Simulation summary

| formula | symmetry | method | avg. NN distance at the Ir site (6 neighbors) [Å] |
|---|---|---|---|
| MoIrSe2Te2 | #10 | DFT (PBE) | 2.621 |